Calculations on a surface Ge atom (bonded to 2 Cl, Si and Ge; 2.1 Å below the adsorbate-free surface's top heavy atom) beside intact adsorbed O2 on Si0.5Ge0.5(100)-(2×1), with one Cl on each dimer atom (coverage 0.82 per nm²) with r2SCAN ΔSCF on r2SCAN+rVV10 geometries (remark: one random arrangement of the alloy; a 3p hole stands in for the 3d one; at best metastable, as a reacted form is lower; a bond of the surface opens) yield an initial-state contribution to the Ge 3d5/2 core-level shift relative to the substrate peak of 1.50 eV.

With r2SCAN ΔSCF on r2SCAN+rVV10 geometries, we obtain for a Ge atom (in Cl3Ge; bonded to 3 Cl, and to O of the surface) of reacted GeCl4 (split into Cl3Ge (on Hf and O) and Cl (on Hf)) on clean monoclinic HfO2(-111) surface (at a coverage of 0.76/nm²) (remark: not checked against measurements; a 3p hole stands in for the 3d one; other products may be lower) an initial-state contribution to the germanium 3d5/2 chemical shift from germanium with 4 bonded chlorine neighbours in GeCl4 vapour of 0.04 eV.